Simulation summary

Zn2SnO4 (P4122) with Ta on 6.25% of the Zn sites (1.5×10²¹ cm⁻³), periodic array of neutral dopants, site beside 6 O, at the undoped r2SCAN lattice, site symmetry 1, no spin-orbit coupling
functional: r2SCAN
remark: not checked against measurements; its carriers are neither clearly free nor bound
calculated band center of the lowest spin-minority impurity band in the band gap, measured from the valence band maximum: 0.15 eV
calculated E_min(IB, minority spin) − E_VBM for the lowest in-gap impurity band: 0.10 eV
calculated lowest spin-minority gap impurity band, upper edge above the VBM: 0.20 eV
occupation of the lowest in-gap minority-spin impurity band: 100 %
tantalum share of the lowest minority-spin impurity-derived band in the band gap: 1 %
neighbor-atom character around Ta of the lowest in-gap impurity band in the minority-spin channel: 7 %

3C-SiC (F-43m) with Tl on 1.56% of the C sites (7.6×10²⁰ cm⁻³), periodic array of neutral dopants, at the undoped r2SCAN lattice, no spin-orbit coupling
functional: LAK on r²SCAN geometries
remark: not checked against measurements
calculated band center of the lowest spin-minority impurity band in the band gap, measured from the valence band maximum: 1.68 eV
calculated E_min(IB, minority spin) − E_VBM for the lowest in-gap impurity band: 1.54 eV
calculated lowest spin-minority gap impurity band, upper edge above the VBM: 1.97 eV
occupation of the lowest in-gap minority-spin impurity band: 99 %
thallium share of the lowest minority-spin impurity-derived band in the band gap: 30 %
neighbor-atom character around Tl of the lowest in-gap impurity band in the minority-spin channel: 27 %

Fd-3m diamond doped to a level of 2.8×10²¹/cm³ by replacing 1.56% of its C with In, neutral dopants arranged periodically, fixed undoped r2SCAN cell, without spin-orbit interaction
functional: r2SCAN
remark: not checked against measurements; the valence band edge is ill-defined
calculated band center of the lowest spin-minority impurity band in the band gap, measured from the valence band maximum: 0.50 eV
calculated E_min(IB, minority spin) − E_VBM for the lowest in-gap impurity band: 0.24 eV
calculated lowest spin-minority gap impurity band, upper edge above the VBM: 1.29 eV
occupation of the lowest in-gap minority-spin impurity band: 97 %
indium share of the lowest minority-spin impurity-derived band in the band gap: 28 %
neighbor-atom character around In of the lowest in-gap impurity band in the minority-spin channel: 38 %

Cd-substituted 4H-SiC (P63mc, 2.78% of Si atoms replaced, dopant density 1.3×10²¹ cm⁻³), periodic neutral impurity centers of 3m symmetry, hexagonal site with a first shell of 4 C, pristine r2SCAN lattice vectors, non-SOC calculation
functional: TASK on r²SCAN geometries
remark: not checked against measurements; another form is close in energy, and other methods may prefer it; the valence band edge is ill-defined
calculated band center of the lowest spin-minority impurity band in the band gap, measured from the valence band maximum: 0.13 eV
calculated E_min(IB, minority spin) − E_VBM for the lowest in-gap impurity band: -0.18 eV
calculated lowest spin-minority gap impurity band, upper edge above the VBM: 0.37 eV
occupation of the lowest in-gap minority-spin impurity band: 98 %
cadmium share of the lowest minority-spin impurity-derived band in the band gap: 19 %
neighbor-atom character around Cd of the lowest in-gap impurity band in the minority-spin channel: 38 %